Calculated properties

## intermetallic MgPdZn2 (Pmmn, orthorhombic)
r²SCAN results
magnitude of the Pd quadrupole coupling constant: 47.3 MHz
frequency of the uppermost Pd NQR line: 13.1 MHz
zz component of the Zn electric-field-gradient tensor in its principal axis system: -1.81 ×10²¹ V/m²
EFG asymmetry parameter η at the Zn site: 0.98
magnitude of the Zn quadrupole coupling constant: 5.33 MHz
frequency of the uppermost Zn NQR line: 1.41 MHz